Simulation summary

Q: What does DFT (r2SCAN) give for MnCu14Sn (space group P4/mmm)?
A: The bulk modulus is 146 GPa.

Q: What does revTPSS give for Y2BiS2 (space group I4/mmm, #139) (remark: doubtful: it includes the strain energy of another functional's geometry)?
A: The formation energy from the elements is -1.37 eV per atom.

Task: estimate the hybrid DFT (HSE06) result for SbGa3P4 (space group P3m1, #156).
Answer: calculated E_g 0.00 eV

Q: What does DFT (PBEsol) give for MgCu2TiTe4 (space group I-4, #82) (remark: doubtful)?
A: The hole effective mass (harmonic mean over directions) is 0.731 m₀.

Task: estimate the hybrid DFT (HSE06) result for Ta2IrAl3 (space group P63/mmc) (at 16 GPa).
Answer: calculated E_g 0.00 eV

Task: estimate the DFT (PBEsol) result for NpSbSe (space group P4/nmm).
Answer: atomic volume 23.7 Å³/atom

Q: What does DFT (r2SCAN) give for IrMn7 (space group Fm-3m, #225) (uniaxial [001] strain of -1%) (remark: doubtful)?
A: The E_strain is 0.036 meV per atom and the uniaxial stress σ (positive in tension) is -0.004 GPa.

Q: What does SevenNet-l3i5 (machine-learned potential) give for Pt2PdNi3 (space group P3m1, #156) (remark: without LO-TO splitting)?
A: The top zone-centre optical mode is 268 1/cm.

Task: estimate the MACE-MPA-0 (machine-learned potential) result for ZrMoWO8 (space group Cm, #8) (remark: doubtful: it relaxed to a cell whose proportions differ from the given one's by over 8%).
Answer: atomic volume 18.6 Å³/atom

Q: What does rev-vdW-DF2 give for alpha-arsenic tritelluride (biaxially strained by -2.4% in the (100) plane)?
A: The E_strain is 8.718 meV per atom and the average in-plane stress (tensile positive) is -2.057 GPa.

Q: What does DFT (r2SCAN) give for TaNbRu2Ni4 (space group Pmm2, #25)?
A: The density ρ is 11.43 g/cc, the mean nearest-neighbor separation is 2.582 Å, the lattice parameter a is 3.665 Å, the b-axis lattice constant is 3.767 Å, the lattice parameter c is 7.482 Å and the mean Ni-site bond distance (CN = 12) is 2.623 Å.

Task: estimate the hybrid DFT (HSE06) result for Ba2ZnF6 (space group I4/mmm, #139).
Answer: calculated E_g 7.20 eV

Q: What does DFT (PBEsol) give for Hg2Cd3S3Te2 (space group R3m)?
A: The formation energy from the elements is -0.36 eV per atom.

Task: estimate the DFT (r2SCAN) result for Na2AgBiS4 (space group I-4, #82).
Answer: hole effective mass (harmonic mean over directions) 0.619 m₀

Task: estimate the hybrid DFT (HSE06) result for Fe2IrRh3Pt3 (space group Cm, #8) (biaxially strained by +1.5% in the (010) plane) (remark: not the ground state).
Answer: net spin moment 1.25 μ_B/atom

Task: estimate the DFT (r2SCAN) result for cubic yttria.
Answer: electron effective mass m* 0.55 m₀